| formula | symmetry | case | method | result |
|---|---|---|---|---|
| NbRuGa | P6_3/mmc, no. 194 | Ru-99 Moessbauer spectrometry | r²SCAN | isomeric shift of ruthenium referred to Ru metal -0.32 mm/s; eQV_zz(Ru) 0.28 mm/s; principal component of the electric field gradient at the ruthenium site 3.66 ×10²¹ V/m²; asymmetry parameter of the electric field gradient at Ru 0.00 |
| FeCoRuAl | F-43m, no. 216 | Ru-99 Moessbauer spectrometry | r²SCAN | isomeric shift of ruthenium referred to Ru metal -0.26 mm/s; eQV_zz(Ru) 0.00 mm/s |
| TmRu4B4 | I4_1/acd, no. 142 | Ru-99 Moessbauer spectrometry | r²SCAN | isomeric shift of ruthenium referred to Ru metal -0.21 mm/s; eQV_zz(Ru) -0.44 mm/s; principal component of the electric field gradient at the ruthenium site -5.73 ×10²¹ V/m²; asymmetry parameter of the electric field gradient at Ru 0.85 |
| La2RuPt3Al4 | P-4m2, no. 115 | Ru-99 Moessbauer spectrometry | r²SCAN | isomeric shift of ruthenium referred to Ru metal -0.31 mm/s; eQV_zz(Ru) 0.60 mm/s; principal component of the electric field gradient at the ruthenium site 7.73 ×10²¹ V/m²; asymmetry parameter of the electric field gradient at Ru 0.00 |